DFT results

Crystal  Symmetry  System  Functional  Result  measured
Sc3C4  P4/mnc  -  r2SCAN  density ρ 3.47 g cm⁻³; decomposition energy (negative if stable) 114 meV/atom; E_coh per atom 6.52 eV atom⁻¹; density of states at the Fermi energy 0.39 per eV per atom  -
TiBeB  P63/mmc  -  r2SCAN  density ρ 3.87 g cm⁻³; decomposition energy (negative if stable) 98 meV/atom; E_coh per atom 5.47 eV atom⁻¹; density of states at the Fermi energy 0.44 per eV per atom  -
BeGeN2  Pna21  -  r2SCAN+rVV10  density ρ 4.98 g cm⁻³; decomposition energy (negative if stable) -172 meV/atom; E_coh per atom 5.21 eV atom⁻¹  -
KTi2SbO6  P-3  -  r2SCAN  density ρ 3.85 g cm⁻³; decomposition energy (negative if stable) 40 meV/atom; E_coh per atom 5.63 eV atom⁻¹  -
Sn2Rb2O3  R-3m  -  r2SCAN  density ρ 4.64 g cm⁻³; decomposition energy (negative if stable) -62 meV/atom; E_coh per atom 3.93 eV atom⁻¹  -
Heusler SnPd2Tm  -  -  r2SCAN  density ρ 11.12 g cm⁻³; decomposition energy (negative if stable) -31 meV/atom; density of states at the Fermi energy 0.42 per eV per atom  -
GeSiTe2  R3m  -  r2SCAN+rVV10  density ρ 5.68 g cm⁻³; E_coh per atom 3.37 eV atom⁻¹  -
Ca2GeN2  P42/mbc  -  r2SCAN  density ρ 3.85 g cm⁻³; decomposition energy (negative if stable) -40 meV/atom; E_coh per atom 4.49 eV atom⁻¹; density of states at the Fermi energy 0.06 per eV per atom  -
Lu3SiSe2  P-3m1  -  r2SCAN  density ρ 8.56 g cm⁻³; decomposition energy (negative if stable) 31 meV/atom; E_coh per atom 5.31 eV atom⁻¹; density of states at the Fermi energy 0.26 per eV per atom  -
TlCu3In6GeSe13  R3  -  r2SCAN+rVV10  density ρ 5.70 g cm⁻³; decomposition energy (negative if stable) 28 meV/atom; E_coh per atom 3.44 eV atom⁻¹  -
Cu3TaTe4  P-43m  -  r2SCAN  density ρ 6.91 g cm⁻³; decomposition energy (negative if stable) -91 meV/atom; E_coh per atom 3.92 eV atom⁻¹  -
NbLiB4  Immm  -  PBEsol  density ρ 4.50 g cm⁻³; decomposition energy (negative if stable) 78 meV/atom; density of states at the Fermi energy 0.21 per eV per atom  -
RhZrAs  F-43m  -  r2SCAN  density ρ 7.98 g cm⁻³; decomposition energy (negative if stable) 9 meV/atom; E_coh per atom 5.82 eV atom⁻¹  -
InGaSe3  Cmc21  -  r2SCAN+rVV10  density ρ 5.25 g cm⁻³; decomposition energy (negative if stable) 47 meV/atom; E_coh per atom 3.40 eV atom⁻¹  -
Sc2SiS  R-3m  -  r2SCAN  density ρ 3.24 g cm⁻³; E_coh per atom 5.34 eV atom⁻¹; density of states at the Fermi energy 0.235 per eV per atom  -
Sr2SiB2O7  P21  spin-paired calculation  r2SCAN  density ρ 4.20 g cm⁻³; E_coh per atom 6.35 eV atom⁻¹  -
Nb2O3F3  R-3m  -  r2SCAN  density ρ 3.87 g cm⁻³; decomposition energy (negative if stable) -30 meV/atom; E_coh per atom 6.14 eV atom⁻¹; density of states at the Fermi energy 0.31 per eV per atom  -
Ga8Y3C6  P6/mmm  -  rev-vdW-DF2  density ρ 5.19 g cm⁻³; decomposition energy (negative if stable) 101 meV/atom; density of states at the Fermi energy 0.21 per eV per atom  -
PbC2N2H7I2Br  P1  -  optB86b-vdW  density ρ 3.85 g cm⁻³; decomposition energy (negative if stable) 59 meV/atom  -
SnMnCu2O4  P2/m  -  r2SCAN  density ρ 5.84 g cm⁻³; decomposition energy (negative if stable) 123 meV/atom; E_coh per atom 4.52 eV atom⁻¹  -
NpNaSbO6  P312  -  r2SCAN  density ρ 6.17 g cm⁻³; decomposition energy (negative if stable) 138 meV/atom; E_coh per atom 4.96 eV atom⁻¹  -
ScMn6Si6  P6/mmm  -  r2SCAN  density ρ 5.34 g cm⁻³; decomposition energy (negative if stable) 2 meV/atom; E_coh per atom 4.38 eV atom⁻¹; density of states at the Fermi energy 0.21 per eV per atom  -
CuTeSeI  P21/c  -  r2SCAN+rVV10  density ρ 5.58 g cm⁻³; decomposition energy (negative if stable) 14 meV/atom; E_coh per atom 2.85 eV atom⁻¹  -
Be3SiAs2Po2  P-4m2  -  r2SCAN+rVV10  density ρ 5.98 g cm⁻³; decomposition energy (negative if stable) 37 meV/atom; E_coh per atom 3.60 eV atom⁻¹  -
NiLaSrH5  P21/m  -  r2SCAN  density ρ 4.95 g cm⁻³; decomposition energy (negative if stable) -1 meV/atom  -
ScBiO3  R3c  -  r2SCAN  density ρ 7.27 g cm⁻³; E_coh per atom 5.51 eV atom⁻¹  -
SnK5P3  P21/c  -  r2SCAN+rVV10  density ρ 2.54 g cm⁻³; decomposition energy (negative if stable) -11 meV/atom; E_coh per atom 2.59 eV atom⁻¹  -
BeCu2BS4  I-42m  -  r2SCAN  density ρ 3.81 g cm⁻³; decomposition energy (negative if stable) 43 meV/atom; E_coh per atom 4.26 eV atom⁻¹; density of states at the Fermi energy 0.57 per eV per atom  -
w-BN  P63mc  -  r2SCAN+rVV10  density ρ 3.50 g cm⁻³; decomposition energy (negative if stable) 42 meV/atom; E_coh per atom 6.92 eV atom⁻¹  density 3.48 g/cm³ (wurtzite, 300 K); BN (phase not stated): cohesive energy 306.13 kcal/mol (single crystal, 0 K)
YSiTe3  R-3  -  r2SCAN+rVV10  density ρ 5.01 g cm⁻³; decomposition energy (negative if stable) 6 meV/atom; E_coh per atom 4.24 eV atom⁻¹  -
NbAl3Li4O8  R3m  -  r2SCAN  density ρ 4.06 g cm⁻³; E_coh per atom 5.75 eV atom⁻¹  -
MoMgN2  P63/mmc  -  r2SCAN+rVV10  density ρ 6.42 g cm⁻³; decomposition energy (negative if stable) -239 meV/atom; E_coh per atom 5.48 eV atom⁻¹  -